First-principles data

wurtzite GaN (P6$_{3}$mc), Pb on the Ga site, charge 0, spin 1/2, about C3v symmetry, nucleus: Ga with 4 N at 1.93 to 1.96 Å, 5.26 Å from the atom with the most spin, mean of 3 alike by HSE06 => e²qQ/h for ⁶⁹Ga 5.85 MHz, asymmetry parameter of the electric-field-gradient (EFG) tensor 0.77, atomic spin population (Voronoi partitioning) 0.002 electrons, N$_{s}$↑ − N$_{s}$↓ in the atom's PAW sphere -0.001 electrons, integrated d spin density inside the atomic PAW sphere 0.001 electrons
beta-Ga2O3 (C2/m), In on Ga's site next to a vacancy of Ga, charge -2, spin 1/2, on the Ga site with 4 O at a mean 1.84 Å and the Ga site with 6 O at a mean 2.00 Å, about Cs symmetry, nucleus: Ga with 6 O at 1.91 to 2.11 Å, 1.97 Å from the atom with the most spin, mean of 2 alike by PBEsol on HSE06 geometries => e²qQ/h for ⁶⁹Ga 11.6 MHz, atomic spin population (Voronoi partitioning) -0.006 electrons